MoRh₆Ge (space group P4/mmm, no. 123) by DFT-PBEsol → N(E) within ~0.4 eV of EF 0.697 states/eV per atom
Pd10CdGaAs2 (space group Pmmm), Ag substituting for Pd (next to 2 As), 10% Ag by DFT-r2SCAN (remark: doubtful: the average over energy may be far from the value at the Fermi level itself, and can even change the other way) → N(E) within ~0.4 eV of EF 0.217 states/eV per atom
InAl₅N₅As (space group P3m1, no. 156), silicon incorporated on the nitrogen sublattice (site 1 of 5), 1 in 15 by DFT-PBEsol → N(E) within ~0.4 eV of EF 0.089 states/eV per atom
AuBi₂As (space group R3m, no. 160) by DFT-HSE06 → N(E) within ~0.4 eV of EF 0.367 states/eV per atom
BaRh₂GaAs (space group I4mm, no. 107), phosphorus incorporated on the arsenic sublattice, 1 in 5 by DFT-HSE06 → N(E) within ~0.4 eV of EF 0.225 states/eV per atom
RuFeIr₄ (space group Pmmm, no. 47), neutral vacancy on the iron sublattice, 36-atom cell by DFT-PBEsol → N(E) within ~0.4 eV of EF 1.036 states/eV per atom, spin polarization near the Fermi level -2.90 %, total spin moment ms of the cell 9.487 μB, largest atomic spin magnetic moment 2.249 μB
CaYPd₆ (space group P6̄m2, no. 187), neutral vacancy on the palladium sublattice (site 2 of 2), 24-atom cell by DFT-r2SCAN → N(E) within ~0.4 eV of EF 0.542 states/eV per atom
L12 TaRh3 (space group Pm-3m) by HSEsol → N(E) within ~0.4 eV of EF 0.376 states/eV per atom
Ca₂Ir₂O₇ (space group I4₁/amd, no. 141), sulfur incorporated on the oxygen sublattice (next to 2 Ir), 1 in 28 by HSE12 (remark: doubtful: the cell isn't fully relaxed) → N(E) within ~0.4 eV of EF 0.139 states/eV per atom
CoNi2Au3Sn6 (space group C2/m) by HSE03 → N(E) within ~0.4 eV of EF 0.372 states/eV per atom
Ca₅Sn₂Sb (space group Fmmm, no. 69), zinc incorporated on the tin sublattice, 1 in 8 by DFT-PBEsol → N(E) within ~0.4 eV of EF 0.441 states/eV per atom
perovskite Ti₃AlC, bismuth incorporated on the aluminum sublattice, 1 in 8 by vdW-DF3-opt2 → N(E) within ~0.4 eV of EF 0.783 states/eV per atom